When Zn2SSe (#160) is calculated with PBEsol, the softest optical mode frequency at q = 0 (negative if unstable) is 43.81 cm⁻¹, the orientationally averaged electronic relative permittivity εr,∞ is 6.679, the static refractive index n(0) averaged over directions is 2.584 and the optical birefringence (extraordinary minus ordinary) is 0.008.
When PbHgGd (#194) is calculated with PET-OMat-S (machine-learned potential), the Hill shear modulus is 9.58 GPa, the Hill-averaged Young's modulus is 26.93 GPa, the second-order elastic constant C11 is 64.36 GPa, the second-order elastic constant C12 is 61.13 GPa, the second-order elastic constant C13 is 30.42 GPa and the second-order elastic constant C33 is 63.31 GPa.